Task: estimate the r2SCAN meta-GGA result for CdSiP2 (space group I-42d) (-0.5% biaxial strain in the (001) plane).
Answer: average volume per atom 21.1 Å³/atom